crystal	symmetry	functional	mean electron effective mass [electron masses]
monoclinic SnTeSe4	C2/m	r2SCAN+D3(BJ)	0.31
orthorhombic KLaSn2O6	Imm2	LDA	0.41